* InGaZnO₄ (amorphous, low density, 4.75 g/cm³), Zn atom (bonded to 3 O; 3.67 Å from the defect) at an O vacancy (charge +2; the missing O was bonded to 3 In; nearest metals In at 2.2 Å, In at 2.3 Å, In at 2.6 Å, Ga at 3.3 Å and Zn at 3.7 Å): r²SCAN (remark: not checked against measurements; a learned potential made the glass; includes a lasting rearrangement of the glass; without the cell's charged background, about 0.2 eV higher per unit of positive charge; with the core hole its sign may differ) initial-state Zn 1s binding-energy shift (relative to its element's mean in the defect-free film) 0.76 eV, initial-state Zn 1s binding-energy shift (relative to the same atom without the defect) 0.17 eV